Calculated properties

crystal  theory  remark  result
Pmmn Cu3Sn(001) on P4/mmm NbRu(111)  r2SCAN+rVV10  -  work of separation per unit area 3.29 J m⁻²; closest atomic contact across the interface 2.47 Å; work function difference (film minus the substrate) 0.262 eV
monoclinic MoO₂(010) grown on MnPt(101), lattice match 2  r2SCAN+rVV10  -  work of separation per unit area 2.28 J m⁻²; closest atomic contact across the interface 1.85 Å; work function difference (film minus the substrate) -0.269 eV
Ge₂Sb₂Te₅(0001) grown on SnSb₂Te₄(0001)  r2SCAN+rVV10  -  work of separation per unit area 0.343 J m⁻²; closest atomic contact across the interface 3.84 Å; interfacial dipole energy 0.00997 eV
MoSe₂(0001) grown on orthorhombic BaTiO₃(100)  r2SCAN+rVV10  -  work of separation per unit area 0.515 J m⁻²; closest atomic contact across the interface 2.93 Å; interfacial dipole energy -0.379 eV
Fm-3m Al(100) on Pmn21 Te2SO7(010)  r2SCAN+rVV10  this method failed a lab check: work of separation  work of separation per unit area 0.430 J m⁻²
P42/nmc ZrO2(100) on Fm-3m Mg2Si(110)  r2SCAN+rVV10  -  work of separation per unit area 1.57 J m⁻²; closest atomic contact across the interface 1.94 Å; interfacial dipole energy -1.86 eV
Si₃Ge(112) [diamond structure (110)] grown on cubic GaN(110)  r2SCAN+rVV10  -  work of separation per unit area 2.64 J m⁻²; closest atomic contact across the interface 1.78 Å; interfacial dipole energy 0.716 eV
I41/amd YSi2(103) on Fm-3m CoSi2(111)  r2SCAN+rVV10  -  work of separation per unit area 2.02 J m⁻²; closest atomic contact across the interface 2.19 Å; work function difference (film minus the substrate) -0.820 eV
Ba₂OTe(001) grown on hexagonal MoTe₂(0001)  r2SCAN+rVV10  -  work of separation per unit area 0.327 J m⁻²; closest atomic contact across the interface 3.73 Å; interfacial dipole energy -0.429 eV
cubic CdSe(111)A grown on NiTiO₃(0001)  r2SCAN+rVV10  -  work of separation per unit area 0.880 J m⁻²; closest atomic contact across the interface 2.34 Å; interfacial dipole energy 0.0575 eV
HfSe₃(101) grown on LaNbO₄(010)  r2SCAN+rVV10  -  work of separation per unit area 0.472 J m⁻²; closest atomic contact across the interface 2.27 Å; interfacial dipole energy 0.943 eV
Im-3m Na(110) on Pm-3m ScPd3(110), fit 4  r2SCAN+rVV10  -  work of separation per unit area 1.72 J m⁻²; closest atomic contact across the interface 2.76 Å; work function difference (film minus the substrate) -1.58 eV
W(110)–ZrSiO₄(101) interface  r2SCAN+rVV10  this method failed a lab check: a work of adhesion's change between two substrates  interface separation energy 1.76 J m⁻²; work of adhesion Wad (at most 2γ_metal) 1.76 J m⁻²; Young's contact angle 123 °
ε-GaSe(0001) grown on SrN₂O₆(111)  r2SCAN+rVV10  -  work of separation per unit area 0.168 J m⁻²; closest atomic contact across the interface 3.20 Å; interfacial dipole energy -0.0694 eV
LaMg(110) grown on CuInO₂(112̄0)  r2SCAN+rVV10  this method failed a lab check: work of separation  work of separation per unit area 2.86 J m⁻²
R-3m GeSb2Te4(0001) on P-3m1 La2O3(01-11)  r2SCAN+rVV10  -  work of separation per unit area 0.370 J m⁻²; closest atomic contact across the interface 3.13 Å; interfacial dipole energy 0.249 eV